First-principles data

V₂W (I4/mmm, No. 139) / r²SCAN / D_calc 11.24 g/cm^3 / mean nearest-neighbour (NN) spacing 2.629 Å / a-axis length 3.046 Å / unit cell dimension c 9.096 Å / average distance from the V site to its 14 nearest neighbors 2.808 Å
Mo₂SSeTe₂ (P3m1, No. 156) / LDA / calculated energy gap 0.19 eV